HfZrCSi (No. 26) by optB88-vdW (remark: doubtful: it includes the strain energy of another functional's geometry) -> mixing energy relative to Zr2CSi and Hf2CSi in the Pmc21 structure 1.363 meV atom⁻¹
HfZr3C2Si2 (No. 6) by r2SCAN+D3(BJ) (remark: doubtful: it includes the strain energy of another functional's geometry) -> mixing energy relative to Zr2CSi and Hf2CSi in the Pmc21 structure -0.212 meV atom⁻¹